Calculated properties

tantalum tungsten silicide (Ta2WSi2) (P4/mbm, tetragonal), neutral vacancy on the W sublattice (VW), 30-atom cell; HSE06; density of states within about 0.4 eV of the Fermi level 0.421 states/eV per atom
Pt7Al (Fm-3m), Ge substituting for Al, 1 in 4; HSE06; density of states within about 0.4 eV of the Fermi level 0.753 states/eV per atom
V-Al compound V3Al (P4/mmm, tetragonal); r2SCAN+rVV10; density of states within about 0.4 eV of the Fermi level 0.796 states/eV per atom
hafnium tungsten iridium oxide (Hf2WIrO8) (Cmm2, orthorhombic), neutral vacancy on the Hf sublattice (VHf) (site 2 of 2), 24-atom cell; HSE06 (remark: doubtful: the run may have ended in a false, metastable or unconverged electronic or spin state); density of states within about 0.4 eV of the Fermi level 0.189 states/eV per atom
Cu3Au-type PdCu3; LDA; density of states within about 0.4 eV of the Fermi level 0.391 states/eV per atom
La12In3Ga (P4/mmm); r2SCAN; density of states within about 0.4 eV of the Fermi level 1.173 states/eV per atom
NbPtCu (P-6m2); r2SCAN+SOC; density of states within about 0.4 eV of the Fermi level 0.596 states/eV per atom
Pd-In compound Pd2In3 (P-3m1, trigonal), Li substitutional on In (LiIn) (6-fold site), 1 in 18; PBEsol (remark: doubtful); density of states within about 0.4 eV of the Fermi level 0.283 states/eV per atom